DFT results

We ran r2SCAN+rVV10 on monoclinic Ta2Al3Gd4TlO16 (C2/c, No. 15) and found that its formation energy is -3.39 eV/atom.